First-principles data

Q: What does r²SCAN give for Hf3NbCN2 (I4mm)?
A: The calculated E_gap is 0.00 eV.

Q: What does WC give for Sr4PbS5 (I4/m, No. 87)?
A: The calculated Eg^dir is 2.383 eV.

Q: What does LDA give for In4Al2AsPSb4 (C2, No. 5)?
A: The V/N is 29.4 Å³/atom.

Task: estimate the optB86b-vdW result for Pb2IrBiO6 (R-3, No. 148) (remark: doubtful: it includes the strain energy of another functional's geometry).
Answer: E_form -1.18 eV per atom

Q: What does r²SCAN give for ZrGaIn2 (I4/mmm, No. 139)?
A: The calculated E_gap is 0.00 eV.

Task: estimate the HSE result for Au2CuSn (P4/mmm, No. 123).
Answer: calculated E_gap 0.00 eV

Task: estimate the MACE-MPA-0+D3(BJ) (machine-learned potential) result for RbCdIrBr4Cl2 (C2, No. 5).
Answer: V/N 32.4 Å³/atom

Q: What does LAK give for K2Mg2AsP (P21/m) (2 + 2 superlattice)?
A: The electron effective mass m* is 0.22 m_0.

Q: What does HSE give for ordered MgS0.8Te0.2 (I-4m2, No. 119) ((001) in-plane biaxial strain of +1.5%)?
A: The minimum optical phonon frequency ω_min at the Γ point (imaginary modes negative) is 55.95 cm-1.

Measurements on SrSnO3 (perovskite, Pnma) find a static permittivity of 18 (ceramic, 293 K, at 1 MHz).
Task: estimate the r²SCAN+D3(BJ)-ATM result for SrSnO3 (Cmcm, No. 63).
Answer: static dielectric constant ε0 11.6

Task: estimate the GGA-PBEsol result for CuPt-type In0.5Ga0.5As.
Answer: V/N 25.5 Å³/atom

Q: What does DD-r²SCANH give for Na3InI2Cl4 (P-1) (+3% biaxial strain in the (001) plane, other dimensions held)?
A: The calculated Eg^dir is 4.704 eV.

Task: estimate the r²SCAN+D4 result for BSiPN4 (R3, No. 146).
Answer: E_form -0.99 eV per atom

Task: estimate the PET-MAD-S 1.6 (machine-learned potential) result for V5Ag (Cmmm, No. 65).
Answer: V/N 14.0 Å³/atom

Q: What does HSE give for Lu4SnN2S (P-6m2, No. 187) (keeping the Sc4SnN2S lattice)?
A: The calculated E_gap is 0.00 eV.

Q: What does SevenNet-0 (machine-learned potential) give for MgMnAu3Sn (R3m, No. 160) (remark: not the ground state; doubtful: the cell and its end members may not have kept one structure)?
A: The energy relative to the composition-weighted average of MgMn4Sn and MgAu4Sn in their F-43m forms is -59.03 meV/atom.

Q: What does HSE give for Ti2Co3NiAl6 (I4mm) (at 6 GPa)?
A: The V/N is 12.4 Å³/atom.

Task: estimate the MACE-MPA-0+D3(BJ) (machine-learned potential) result for Hg6MgS2Se5 (R3m, No. 160).
Answer: bulk elastic modulus 47 GPa

Task: estimate the LDA result for ordered ZnS0.5Te0.5 (P3m1, No. 156).
Answer: V/N 23.2 Å³/atom

Q: What does r²SCAN give for RbMoTeO6 (P312, No. 149)?
A: The V/N is 16.9 Å³/atom.

Task: estimate the GGA-PBEsol result for Ir5Pt3 (P4/mmm, No. 123) (at p = 5 GPa).
Answer: minimum optical phonon frequency ω_min at the Γ point (imaginary modes negative) 53.56 cm-1

Task: estimate the LDA result for TaCuNi (P63/mmc) (on the lattice of TaIrNi).
Answer: calculated E_gap 0.00 eV

Task: estimate the B3LYP result for ordered Al0.75In0.25P (Cm, No. 8) (remark: doubtful: it includes the strain energy of another functional's geometry).
Answer: energy relative to the composition-weighted average of InP and AlP in their P63mc forms 20.51 meV/atom

Q: What does GGA-PBEsol give for WNi3Ga2 (P4/mmm, No. 123)?
A: The resistivity–mean free path product in the basal plane is 6.979 10⁻¹⁶ Ω m², the (ρλ)_c is 13.25 10⁻¹⁶ Ω m², the Poisson's ratio (Hill) is 0.340, the longitudinal sound speed in the polycrystalline material is 5.216 km/s, the vt (polycrystal) is 2.567 km/s and the Debye characteristic temperature from elastic data is 373.0 K.

Q: What does GGA-PBEsol give for SrCuSeF (P4/nmm, No. 129) (+1% strain applied along the [110] axis)?
A: The minimum optical phonon frequency ω_min at the Γ point (imaginary modes negative) is 43.83 cm-1.

Q: What does LDA give for KGaSiS4 (I-4, No. 82) (remark: without LO-TO splitting)?
A: The ω_max(Γ) is 516 cm-1.

Task: estimate the r²SCAN result for LaRuRhAs2 (I-4m2, No. 119) (keeping the CaRuRhAs2 lattice).
Answer: (ρλ)_c 17.48 10⁻¹⁶ Ω m²

Q: What does GGA-PBEsol give for LaSc2In3N6 (P3m1)?
A: The minimum optical phonon frequency ω_min at the Γ point (imaginary modes negative) is 47.60 cm-1.

Task: estimate the GGA-PBEsol result for ordered Cs0.5Rb0.5H2N (Pm, No. 6).
Answer: Debye characteristic temperature from elastic data 197.9 K

Q: What does MS-PBEl give for Mg3BN3 (P4/mmm, No. 123) (remark: doubtful)?
A: The harmonic average of the effective mass of holes over crystal directions is 0.956 m_0.

Task: estimate the GGA-PBEsol result for Ag2In2SnSb (P-4m2) (remark: without LO-TO splitting).
Answer: ω_max(Γ) 143 cm-1

Task: estimate the RPA@PBEsol result for TiMnNiAl (F-43m, No. 216) (remark: doubtful: it includes the strain energy of another functional's geometry).
Answer: E_form -0.42 eV per atom